We ran HSE06 on orthorhombic ordered Ba0.5Sr0.5Al2S4 in C222 ((100) plane strained biaxially by -1%) and found that its longest distance from Sr to its first shell of neighbours is 3.185 Å and its strain normal to the (100) plane is 0.333 %.

When SrHg2InBi in C2/m (+2% biaxial strain in the (010) plane) is calculated with r²SCAN, the longest distance from Sr to its first shell of neighbours is 3.963 Å and the strain normal to the (010) plane is -2.388 %.

When monoclinic Cu1 Ru1 Sr2 Zn6 in C2/m ((001) plane strained biaxially by +3%) is calculated with r²SCAN, the longest distance from Sr to its first shell of neighbours is 4.312 Å and the strain normal to the (001) plane is -3.567 %.

When orthorhombic N1 O2 Sr1 Ta1 in Ima2 ((001) plane strained biaxially by -4.5%) is calculated with HSE06, the longest distance from Sr to its first shell of neighbours is 3.308 Å and the strain normal to the (001) plane is 6.564 %.

We ran r²SCAN on orthorhombic Al2 Ge2 Sr3 in Immm ((100) plane strained biaxially by -2.25%) and found that its longest distance from Sr to its first shell of neighbours is 3.554 Å and its strain normal to the (100) plane is 0.809 %.

We ran HSE06 on orthorhombic S3 Sr1 in Aea2 ((001) plane strained biaxially by +2.4%) and found that its longest distance from Sr to its first shell of neighbours is 3.590 Å and its strain normal to the (001) plane is -2.137 %.

When orthorhombic Cu3 O5 Sr2 in Cmmm ((010) plane strained biaxially by +1%) is calculated with r²SCAN, the longest distance from Sr to its first shell of neighbours is 2.643 Å and the strain normal to the (010) plane is -0.700 %.

When triclinic Au1 Ca1 In4 Ir1 Sr1 in P1 ((001) plane strained biaxially by +2%) is calculated with r²SCAN, the longest distance from Sr to its first shell of neighbours is 3.695 Å and the strain normal to the (001) plane is -2.024 %.

When BaSr3O8 in Fmmm is calculated with HSE06, the longest distance from Sr to its first shell of neighbours is 2.611 Å.

When SrTiN2O8 in C2/c (-1.2% biaxial strain in the (100) plane) is calculated with r²SCAN, the longest distance from Sr to its first shell of neighbours is 2.727 Å and the strain normal to the (100) plane is 0.972 %.